{"compound": "monoclinic Li₄O₆PtRu", "space_group": "#5", "method": "r²SCAN", "abs(m_spin) on Ru (SOC) [Bohr magnetons]": 1.15}
{"compound": "monoclinic C₆H₂O₂Br₄", "space_group": "#14", "method": "r2SCAN+rVV10", "distance between the nearest hydrogen and oxygen atoms [Å]": 0.98, "distance between the nearest carbon and oxygen atoms [Å]": 1.35, "first-neighbor distance r(C–C) [Å]": 1.39, "distance between the nearest carbon and bromine atoms [Å]": 1.88}